According to mBEEF, Si on the Ga site (Si_{Ga}) (10-fold site) in Ga₄Ir₂Sc in R3̄m (1/16 substitution) has an average DOS within approximately ±0.4 eV of the Fermi level of 0.415 states/eV per atom.
At the r2SCAN+rVV10 level, InMg₂Ni₃ in P6₃/mmc shows an average DOS within approximately ±0.4 eV of the Fermi level of 0.649 states/eV per atom.
According to BLYP, a neutral Ag-on-Cu antisite (site 3 of 3) in AgCu7 in Cmmm (32-atom cell) has an average DOS within approximately ±0.4 eV of the Fermi level of 0.273 states/eV per atom.
According to PBEsol+U, Si on the Nb site (Si_{Nb}) in NbO in Pm3̄m (1/12 substitution) has an average DOS within approximately ±0.4 eV of the Fermi level of 0.377 states/eV per atom.
At the r2SCAN meta-GGA level, Ga₂InPd₈ in Immm shows an average DOS within approximately ±0.4 eV of the Fermi level of 0.372 states/eV per atom.
At the HSE06 hybrid DFT level, Zr substituting for V in CV2 in P-3m1 (1 in 18) shows an average DOS within approximately ±0.4 eV of the Fermi level of 0.366 states/eV per atom.
According to AM05, Mn substituting for Co (site 2 of 3) in FeCo5Pt6 in P4/mmm (20% Mn) has an average DOS within approximately ±0.4 eV of the Fermi level of 1.090 states/eV per atom, a spin polarization around the Fermi energy of -47.33 %, a net spin magnetization integrated over the cell of 16.49 μ_B and a largest on-site spin moment of 3.467 μ_B.
At the r2SCAN meta-GGA level, BMg₂Pd₅Pt in I4mm shows an average DOS within approximately ±0.4 eV of the Fermi level of 0.467 states/eV per atom and a ΔE_mix vs. Fm3̄m Mg₂Pt₆B and Fm3̄m Mg₂Pd₆B of -11.18 meV atom⁻¹.